According to HSE06, NbWAsP (Imm2) has an average volume per atom of 16 Å3/atom.
At the PBEsol level, Hf$_4$C$_2$SbTe (P-6m2) shows an average volume per atom of 17 Å3/atom.
At the LDA level, Cd$_2$Sn$_3$O$_8$ (C2/m) shows an average volume per atom of 13 Å3/atom.
According to vdW-DF2, ordered LaNiAs$_{0.5}$Sb$_{0.25}$P$_{0.25}$ (Imm2) has an average volume per atom of 23 Å3/atom.
At the r2SCAN+D3(BJ)-ATM level, La2GaSbTe6 (Cm) shows an average volume per atom of 37 Å3/atom.
According to r2SCAN, TaAu$_4$ (I4/m) has an average volume per atom of 17 Å3/atom.
At the LC-ωPBE level, TlAlPAs (R3m) shows an average volume per atom of 24 Å3/atom.
According to r2SCAN, AuAs (I4/mmm) has an average volume per atom of 20 Å3/atom.